When a neutral Cu self-interstitial (Cu_i) in CuZnCr4S8 (I-4m2) (28-atom host supercell) is calculated with GGA-PBEsol, the D(E) averaged from about 0.4 eV below to about 0.4 eV above EF is 0.274 states/eV per atom, the spin polarization near the Fermi level is 76.15 %, the total magnetic moment per cell is 22.95 μB and the largest on-site spin moment is 2.647 μB.